DFT results

| Formula | Space group | System | Method | Energy relative to the unstrained cell [meV/atom] | Uniaxial stress, positive in tension [GPa] |
|---|---|---|---|---|---|
| Cs<sub>3</sub>PS<sub>3</sub> | R3m | uniaxial [1-100] strain of +1.5% | DFT (LDA) | 0.367 | 0.301 |